Simulation summary

We ran PBE on monoclinic BaSrBi2Sb2 (space group No. 8) and found that its average distance from the Sr site to its 10 nearest neighbors is 3.653 angstrom.